Ni3Co2YSi3 (Cmcm, #63)
functional: r2SCAN meta-GGA
maximum local magnetic moment: 1.21 μ_B
J_s: 0.00 T
spin polarization ratio at the Fermi energy (absolute value): 0.0 %
FM stabilisation energy against the most favourable competing order: -52 meV per magnetic atom